Simulation summary

According to r2SCAN+rVV10, C16H26Cl2CoN2O2 in P-1 has a hole mass 22° off [110] of 4.8 m0, a m* of holes at 13° from the c-axis of 5.5 m0 and a hole effective mass at 21° from the normal to the bc plane of 10 m0.